Calculations on PtSc6N4 (space group I4/mmm) with r2SCAN yield an E_form of -1.82 eV per atom.
Calculations on Rb2Ni2Cr3O12 (space group P2_13) with r²SCAN+U yield an E_form of -1.77 eV per atom.